First-principles data

## As1 Br6 Cu1 Fr2 (space group Fm-3m, #225)
r2SCAN+rVV10 results
CBM effective mass: 0.26 m_e

## C4 N4 Pt1 Tl2 (space group P2₁/c, #14)
r²SCAN results
CBM effective mass: 0.76 m_e

## Yb₂Mn₂O₇ pyrochlore
r2SCAN+U results
CBM effective mass: 25.00 m_e

## Na1 O12 V3 Zr2 (space group R-3c, #167)
r²SCAN results
CBM effective mass: 2.90 m_e